Simulation summary

PBEsol Born charges run on germanium (100)-(2×1) surface with one OH group and one hydrogen atom per dimer and the groups lined up on one side of the row, cell's unreacted Ge-H bonds (3, held in place) around the step O-H* + MoO2Cl2 → O-MoO2Cl* + HCl, simulation cell of 1.3 nm² (remark: not checked against measurements; rough, from few k-points) finished: total IR intensity of their stretching modes before the reaction step (electric field normal to the surface) = 58 km/mol
PBEsol Born charges run on (111) face of silicon with one hydrogen atom chemisorbed on each outermost atom, cell's unreacted Si-H bonds (4, held in place) around the step Si-H* + Hf(NEtMe)4 → Si-Hf(NEtMe)3* + HNEtMe, simulation cell of 1.2 nm² (remark: not checked against measurements; rough, from few k-points) finished: total IR intensity of their stretching modes before the reaction step (electric field normal to the surface) = 46 km/mol